[r2SCAN + harmonic transition-state theory] vacant O site near the boundary between non-crystalline HfO2 and non-crystalline In3GaZn2O8, 0.5 Å into the amorphous In3GaZn2O8 from interface 1, total charge +1, reaction: H in the O vacancy → the vacancy + H on a nearby anion (remark: one path at one site in one model; the products have a lower arrangement; only H's modes are counted; no tunnelling; not checked against measurements): kinetic isotope effect on the reverse rate, hydrogen over deuterium (at 125 °C) = 4.2, kinetic isotope effect on the reverse rate, hydrogen over deuterium (at 400 °C) = 2.4
[RPBE on rescaled r2SCAN geometries] copper (Cu) (Fm-3m), substitutional-interstitial Al-B pair (Al on the Cu site), 108-site supercell (remark: not checked against measurements; the lone B has another site of nearly the same energy; may not be converged with the k-mesh): binding energy (of the most stable configuration found, positive if they attract) = 0.021 eV
[DD-PBE0 on HSE06 geometries] β-silicon nitride (P63/m), V_N–Mg_Si complex, charge 0, spin 1/2, on the N site with 3 Si at a mean 1.73 Å, about Cs symmetry, nucleus: Mg with 3 N at 1.93 to 1.94 Å, part of the defect, 3.2 Å from the atom with the most spin (remark: this charge is never the stable one; the isotropic part lacks core polarization): isotropic ²⁵Mg hyperfine coupling a = -9.16 MHz, axial ²⁵Mg hyperfine coupling b (A∥ = a + 2b) = -1.57 MHz
[ωB97X-D3(BJ)] gaseous ZrCl3(OSiMe3)⁺, doublet, cation of: trichloro(trimethylsiloxo)zirconium: zero-point energy = 3.186 eV
[r²SCAN] (411) twin boundary in rutile TiO2 (remark: may depend on the cell's size; a lower structure may exist; the boundary is a wide layer): radius of the largest interstitial hole, to the nearest nucleus = 2.29 Å
[B2GP-PLYP-D3(BJ)//ωB97X-D3(BJ)] splitting of a free WF2(NH2) molecule into neutral WF(NH2) and F fragments (remark: not checked against measurements; a ground state's spin is unsure): bond dissociation energy at 0 K = 5.77 eV
[r²SCAN] a-InGaZnO4 (low density, 5.53 g/cc), O atom (bonded to 2 In, 1 Ga and 1 Zn; 3.96 Å from the defect) at interstitial H (charge -1; as a hydroxyl; nearest metals Ga at 2.4 Å, In at 2.6 Å, In at 2.7 Å, Ga at 2.7 Å and Ga at 2.9 Å) (remark: such values missed their lab check; a learned potential made the glass; metals trap two of the electrons, and in HSE06 such forms are almost never as stable as charge +1): quadrupole coupling C_Q of ¹⁷O = -2.97 MHz, field-gradient asymmetry η = 0.88
[harmonic free energies on rev-vdW-DF2] CO* adlayer on Mo–Si-terminated tetragonal MoSi2(110), 1.25 nm² cell (remark: not checked against measurements; rough, and ignores reactions): equilibrium coverage (200 °C, under 10 Pa of CO) = 5.6 per nm², equilibrium coverage (300 °C, under 10 Pa of CO) = 5.6 per nm², equilibrium coverage (400 °C, under 10 Pa of CO) = 5.6 per nm²
[ωB97M(2)//PBE0-D3(BJ)] gas-phase reaction GeCl4(py) → GeCl4 + pyridine, py: pyridine (remark: not checked against measurements): bond dissociation enthalpy at 298 K = 13.8 kJ/mol
[r2SCAN+rVV10] hydroxyl-covered α-Al2O3(0001) surface bearing 15.3 bridging OH groups nm⁻², reaction O-H* + MoOCl4 → O-MoOCl3* + HCl (first ligand exchange), 1.37 nm² cell: length of the new Mo-O bond in the product = 1.78 Å
[LAK on r2SCAN geometries] SiGe (F-43m) with Bi on 1.56% of the Si sites (3.7×10²⁰ cm⁻³), ordered alloy, periodic array of neutral dopants, at the undoped r2SCAN lattice, no spin-orbit coupling (remark: not checked against measurements): energy of the conduction valley at L relative to the band edge (undoped host) = 0.451 eV, change on doping in the energy of the conduction valley at L relative to the band edge = -0.051 eV
[optB88-vdW//r2SCAN+rVV10] bare ruthenium(0001), reaction Ru(tmm)(CO)3 → C7H5O3Ru* + H* (by C-H scission; Ru(tmm)(CO)3 = tricarbonyl(trimethylenemethane)ruthenium) at a full inhibitor layer of butanethiol (bound by BuSH → C4H9S* + ½ H2; 5.7 per nm²), 1.57 nm² cell (remark: not checked against measurements; from a constrained structure, not a true saddle; the inhibitors move aside, over an unknown barrier): transition-state energy (relative to the separated reactants) = 4.56 eV, activation barrier (from the adsorbed state) = 5.07 eV, shift of the transition-state energy by the inhibitor (inhibited less uninhibited surface, each at its best site) = 7.29 eV
[r²SCAN] an extra Cu atom in amorphous MgAl2O4, charge +1, mean over cells' lowest sites (remark: this method missed its lab check; a learned potential made the glass): distance from Cu to its nearest atom = 1.90 Å
[r²SCAN] Rh3Bi2S2 (C2/m), r2SCAN structure, axes c < b < a: mean Fermi velocity = 4.27 ×10⁵ m/s
[r²SCAN] amorphous multicomponent oxide with In, Ga and Zn cations in a mole ratio of 1:3:2, In atom (neighbours O at 2.03, 2.16, 2.28 and 2.40 Å; nearest metal Ga at 3.04 Å; 1.73 Å from the defect) with the most spin in its sphere at an O vacancy holding one H (charge 0; as H on metal; the missing O was bonded to 2 In and 1 Ga; nearest metals In at 1.7 Å, In at 2.0 Å, Ga at 2.2 Å, Zn at 3.4 Å and Zn at 3.5 Å) (remark: a learned potential made the glass; this form is never the stable one in HSE06): net s spin on the atom (in its PAW sphere) = 0.147 electrons, net p spin on the atom (in its PAW sphere) = 0.088 electrons, net d spin on the atom (in its PAW sphere) = 0.002 electrons
[ωB97M-V//ωB97X-D3(BJ)] gaseous WO(NH2)2, name: diamidooxotungsten: ground-state spin multiplicity = 1
[r2SCAN+rVV10] Ge(110):H (1 H per top Ge), etch step (*Ge)(*GeH)GeF2 + HF(g) + H2O(g) → (*Ge)GeF3 + *GeH2 + H2O(g) (HF breaking the Ge-Ge chain bond, with H2O as the proton's relay; once the site has reacted with 1 HF), 1.36 nm² cell: change in the cell's outward dipole (at the transition state, from the surface before the step) = 0.09 e Å, Hirshfeld charge of the reacting F atom (at the transition state) = -0.18 e, Hirshfeld charge of the reacting O atom (at the transition state) = -0.11 e, change in the cell's outward dipole (after the step, with any gaseous product gone, from the surface before the step) = -0.18 e Å
[transition-state theory on r2SCAN+rVV10] OH-terminated amorphous HfO2 (6.7 OH nm⁻²), tetrakis(tert-butoxo)hafnium adsorbed on a full inhibitor layer of ethanol (bound by EtOH + OH* → C2H5O* + H2O; 5.9 per nm²), 1.19 nm² cell (remark: not checked against measurements; crowded by its periodic images; one patch of a glass that a learned potential made; with estimated vibrations): Arrhenius activation energy of molecular desorption (250 °C) = 0.87 eV, log10 of the prefactor of molecular desorption in s⁻¹ (250 °C) = 20.8, log10 of the rate constant of molecular desorption in s⁻¹ (150 °C) = 10.4, log10 of the rate constant of molecular desorption in s⁻¹ (250 °C) = 12.5
[rev-vdW-DF2//r2SCAN+rVV10] bare molybdenum(110), reaction MoO2Cl2 → MoO2Cl2* (between the inhibitors) at a full inhibitor layer of butylamine (bound by BuNH2 → C4H10N* + ½ H2; 5.9 per nm²), 1.54 nm² cell (remark: not checked against measurements; the inhibitors move aside, over an unknown barrier; the top may be a constrained point on the way into the layer): transition-state energy (relative to the separated reactants) = 1.71 eV
[r2SCAN+rVV10] initially bare CoSi2(111), ending in a Si-Co-Si trilayer, after adsorbing 24.6 F per nm², 1.10 nm² cell (remark: a rebuilt layer, which a real surface needn't reach; from a provisional projection): mean ICOHP of the intact back bonds to Co before the modification (surface Si bonded to 1 F of the added atoms) = -1.79 eV, mean ICOHP of the intact back bonds to Co after the modification (surface Si bonded to 1 F of the added atoms) = -1.91 eV
[ωB97M-V with measured sublimation enthalpies] overall reaction RhH(CO)4 (g) + 2 O2 (g) → Rh (s) + 4 CO2 (g) + 1/2 H2 (g) (remark: this method missed its lab check): reaction enthalpy at 298 K = -10.93 eV
[transition-state theory on ωB97M-V//PBE0-D3(BJ)] gas-phase reaction WH6 + NH3 → WH5(NH2) + H2 (remark: not checked against measurements; the reactants first form a complex; the barrier from the reactants' complex may be much higher): log10 of the rate per molecule in s⁻¹ under 100 Pa of the co-reactant (200 °C) = 3.3, log10 of the rate per molecule in s⁻¹ under 100 Pa of the co-reactant (300 °C) = 3.3, log10 of the rate per molecule in s⁻¹ under 100 Pa of the co-reactant (400 °C) = 3.3
[scalar-relativistic r2SCAN] an isolated pair of neutral Y and Ir atoms, lowest electronic state found, relative to the separate atoms (remark: not checked against measurements): interaction energy (0.8 Å apart) = 632.4 eV, interaction energy (0.9 Å apart) = 378.9 eV, interaction energy (1 Å apart) = 228.3 eV
[optB88-vdW//rev-vdW-DF2] reaction HI* → H* + I* on Al-terminated θ-CuAl2(001) precovered with 10.9 F per nm², 1.46 nm² cell (remark: the same calculation in rev-vdW-DF2 missed its lab check on clean surfaces' barriers; the layer has a lower arrangement that the search missed; the surface itself rearranges; counts from the reactant's rearranged layer; the top may be too high, as its layer is in a higher form than the reactant's; the search may have missed a lower arrangement of the layer; may include a further rebuilding of the surface; only an estimate, as no saddle converged; the top lies below the separated reactants or products): energy of the transition state less that on the clean surface, both relative to the gas = 0.23 eV